First-principles data

## Fd-3m Si(110) on I41/amd SrCu2O2(100)
r2SCAN+rVV10 results
interface separation energy: 1.45 J/m^2
d_min (film–substrate): 1.70 angstrom
interfacial dipole: 1.88 eV

## cubic GaSb(110)/tetragonal Cu2ZnGeSe4(101) stack
r2SCAN+rVV10 results
interface separation energy: 0.77 J/m^2
d_min (film–substrate): 2.46 angstrom
interfacial dipole: -0.44 eV